Computed values

At the r2SCAN level, orthorhombic Y3Si4 (space group Cmcm) shows a 44 component of the elastic stiffness tensor in Voigt notation of 47.4 GPa, a 55 component of the elastic stiffness tensor in Voigt notation of 74.6 GPa and a 66 component of the elastic stiffness tensor in Voigt notation of 66.8 GPa.
According to r2SCAN, orthorhombic Sc5CP2 (space group Pbam) has a 44 component of the elastic stiffness tensor in Voigt notation of 100 GPa, a 55 component of the elastic stiffness tensor in Voigt notation of 96.9 GPa and a 66 component of the elastic stiffness tensor in Voigt notation of 60.1 GPa.
At the r2SCAN level, orthorhombic Y4PtCu3 (space group Pmm2) shows a 44 component of the elastic stiffness tensor in Voigt notation of 31.2 GPa, a 55 component of the elastic stiffness tensor in Voigt notation of 13.5 GPa and a 66 component of the elastic stiffness tensor in Voigt notation of 35.5 GPa.
According to r2SCAN, LaPO (space group Cmcm) has a 44 component of the elastic stiffness tensor in Voigt notation of 39.3 GPa, a 55 component of the elastic stiffness tensor in Voigt notation of 58.6 GPa and a 66 component of the elastic stiffness tensor in Voigt notation of 38.7 GPa.
At the r2SCAN level, Ti3TaC (space group C2/m) shows a 46 component of the elastic stiffness tensor in Voigt notation of 4.7 GPa.
At the r2SCAN level, TiPd5P (space group P4/mmm) shows a 11 component of the elastic stiffness tensor in Voigt notation of 244 GPa, a 12 component of the elastic stiffness tensor in Voigt notation of 178 GPa, a 13 component of the elastic stiffness tensor in Voigt notation of 141 GPa, a 33 component of the elastic stiffness tensor in Voigt notation of 272 GPa, a 44 component of the elastic stiffness tensor in Voigt notation of 65.2 GPa and a 66 component of the elastic stiffness tensor in Voigt notation of 94.9 GPa.
At the r2SCAN level, monoclinic HfTiRh2Bi2 (space group Pm) shows a 11 component of the elastic stiffness tensor in Voigt notation of 205 GPa, a 12 component of the elastic stiffness tensor in Voigt notation of 104 GPa, a 13 component of the elastic stiffness tensor in Voigt notation of 103 GPa, a 22 component of the elastic stiffness tensor in Voigt notation of 206 GPa, a 23 component of the elastic stiffness tensor in Voigt notation of 102 GPa and a 33 component of the elastic stiffness tensor in Voigt notation of 208 GPa.
According to r²SCAN+rVV10, monoclinic C8H2O4Cl4 (space group P2_1/c) has a 46 component of the elastic stiffness tensor in Voigt notation of -6.4 GPa.